Calculated properties

SrHfF6 (strontium hafnium fluoride) [Fm-3m, cubic] by DFT (r2SCAN) → net spin moment 0.00 μB/atom
KBa2Cd3Pb3 [P63/mcm] by DFT (r2SCAN) → net spin moment 0.00 μB/atom
CsNb3O6 (cesium niobium oxide) [P-62m, hexagonal] by DFT (r2SCAN) → net spin moment 0.12 μB/atom
Cs3RbNi2O6 (cesium rubidium nickel oxide) [Pm, monoclinic] by r2SCAN+U → net spin moment 0.00 μB/atom
Lu2RuC2 (lutetium ruthenium carbide) [Pnma, orthorhombic] by DFT (r2SCAN) → net spin moment 0.00 μB/atom
Zr6Co2Cu intermetallic [I4/mcm, tetragonal] by DFT (PBE) → net spin moment 0.00 μB/atom
Sr2Ga2B4O11 [P-1, triclinic] by DFT (r2SCAN) → net spin moment 0.00 μB/atom
GdScMg6 intermetallic [Fm-3m, cubic] by DFT (r2SCAN) → net spin moment 0.95 μB/atom
CsPt2P (cesium platinum phosphide) [P4/nmm, tetragonal] by DFT (r2SCAN) → net spin moment 0.00 μB/atom
aluminium phosphide (AlP) [Cmc2_1, orthorhombic] by HSEsol → net spin moment 0.00 μB/atom
FeGeO3Br [R-3] by r2SCAN+rVV10 → net spin moment 0.00 μB/atom
Li2PbO3 [C2/c] by DFT (r2SCAN) → net spin moment 0.00 μB/atom
Rb2LiAlF6 (rubidium lithium aluminum fluoride) [P6_3mc, hexagonal] by r2SCAN+rVV10 → net spin moment 0.00 μB/atom
NiAsP [Cc, monoclinic] by DFT (PBE) → net spin moment 0.00 μB/atom
Na5AuI4 (sodium gold iodide) [I4/mmm, tetragonal] by DFT (r2SCAN) → net spin moment 0.00 μB/atom
LiAsTe2 [Cc] by DFT (r2SCAN) → net spin moment 0.00 μB/atom
Nd3Fe2Ni9B4 [P6/mmm] by DFT (r2SCAN) (remark: 4f moments left out) → net spin moment 0.31 μB/atom
Sc2Ni2GeTe [P-4m2] by DFT (PBE) → net spin moment 0.00 μB/atom
BiHfSbO6 [P312] by r2SCANh → net spin moment 0.00 μB/atom
erbium nickelate perovskite [P2_1/c, monoclinic] by r2SCAN+U (remark: 4f moments left out) → net spin moment 0.20 μB/atom
GdPd2Hg [Fm-3m] by DFT (PBE) → net spin moment 0.00 μB/atom
ferrosoferric oxide (Fe3O4) [Imma, orthorhombic] by PBE+U → net spin moment 0.57 μB/atom; vs experiment: Fe3O4 (inverse spinel, Fd-3m): saturation moment per atom 0.586 μB (low temperature)
Th6O6Te5Cl2 [I4mm, tetragonal] by r2SCAN+rVV10 → net spin moment 0.00 μB/atom
rubidium metatitanate (Rb2TiO3) [Cmcm, orthorhombic] by r2SCAN+rVV10 → net spin moment 0.00 μB/atom